compound; symmetry; theory; result
monoclinic KSnClI₂; P2₁/m; rVV10; "harmonic mean of the directional hole effective masses 0.669 m_e; Hill-averaged shear modulus G_H 7.77 GPa; VRH Young's modulus 20.12 GPa; Poisson's ratio (Voigt–Reuss–Hill average) 0.294"
cubic trilithium arsenide (Li₃As); Pm-3n; DFT (r2SCAN); calculated smallest valence-to-conduction band gap at the same k-point 1.396 eV